## Al2O3-covered, arsenic-terminated In0.5Ga0.5As(001), O vacancy (charge 0; 1.0 Å into the amorphous Al2O3 from the interface; nearest its centre are As at 1.1 Å, Al at 1.8 Å and Al at 2.1 Å) in a stack
PBEsol on HSE06 geometries results
remark: atoms' shifts narrowly missed their lab check; one small model of the interface; the alloy is an ordered stand-in; includes a wider rearrangement of the stack
initial-state shift in the 2p binding energy of one aluminum atom caused by the defect centered 3.6 Å away: -0.15 eV
initial-state shift in the 1s binding energy of one oxygen atom caused by the defect centered 3.9 Å away: 0.13 eV
initial-state shift in the 3d binding energy of one arsenic atom caused by the defect centered 3.9 Å away: -0.26 eV
initial-state shift in the 1s binding energy of one oxygen atom caused by the defect centered 4.0 Å away: -0.08 eV
initial-state shift in the 2p binding energy of one aluminum atom caused by the defect centered 4.1 Å away: -0.08 eV